Simulation summary

r2SCAN+rVV10 run on one Ar atom on free-standing monolayer 1H-MoS2 with one Mo vacancy, at the transition state for passing through finished: largest shift in position of a sheet atom = 0.43 Å, sheet deformation energy = 1.72 eV, total magnetization = 0.00 μ_B
r2SCAN+rVV10 run on one H2 molecule on free-standing pristine monolayer InSe, at the transition state for passing through finished: largest shift in position of a sheet atom = 0.19 Å, sheet deformation energy = 0.27 eV, total magnetization = 0.00 μ_B
r2SCAN+rVV10 run on isolated CH4 molecule on defect-free, free-standing hexagonal bilayer SiO2, in its well within the opening finished: largest shift in position of a sheet atom = 0.10 Å, total magnetization = 0.00 μ_B
r2SCAN+rVV10 run on one H2O molecule on free-standing monolayer 1H-MoS2 with one S vacancy in the upper face, in its physisorption well on the upper side finished: largest shift in position of a sheet atom = 0.01 Å, total magnetization = 0.00 μ_B